According to r2SCAN+rVV10, a free-standing (-111) film of 6 cation layers cut from monoclinic (P21/c) HfO2 (bare, doped with 2 N for O and 1 O vacancy per 44 Å² cell, dopants in the outermost cation layer) (remark: not checked against measurements) has a solution energy (taking up NH3 and giving off H2O) of 2.813 eV per N and a change on doping in the vacuum-level step (face near the dopants minus far face) of -0.38 eV.